First-principles data

## RbNaTe in P-62m, #189
G0W0 with spin-orbit coupling results
calculated band gap: 3.19 eV

## IrI₂Cl in P-1, #2
hybrid DFT (HSE06) results
calculated least direct gap: 2.47 eV

## chalcopyrite InAlAs2 in I-42d
r2SCAN+rVV10 results
net magnetic moment: 0.00 μB/atom

## KScTe₂ in P3m1, #156
hybrid DFT (HSE06) results
calculated band gap: 1.78 eV

## Ta₄PTe₄ in Pbam, #55
r2SCAN+rVV10 results
field gradient Vzz at Ta: 23.68 10²¹ V/m²
asymmetry η of the gradient at Ta: 0.19
frequency of ¹⁸¹Ta's highest NQR line: 387.5 MHz
quadrupole coupling of ¹⁸¹Ta: 1815.2 MHz

## YTe2 in P4/nmm
isotropic Eliashberg theory in PBEsol results
superconducting temperature by isotropic Eliashberg theory: 0.4 K

## BaMgSn in P4/nmm
DFT (r2SCAN) results
plasmonic quality −ε1/ε2 at 555 nm: 0.00
reflectance at 555 nm: 51 %
transmittance of daylight through a film 10 nm thick: 21 %
contrast of the reflectance between polarisations at 555 nm: 1 points

## MgGa2Te4 in I-42m
r2SCAN+rVV10 results
volume: 31.6 Å³/atom